According to r2SCAN+rVV10, one Sr atom on free-standing monolayer 1H-MoS2 with O in place of one S of the upper face (where it lands from below) (remark: the spin state depends on the k-mesh) has a m_Hirshfeld(Sr) of 0.02 Bohr magnetons and a total magnetisation of 2 Bohr magnetons.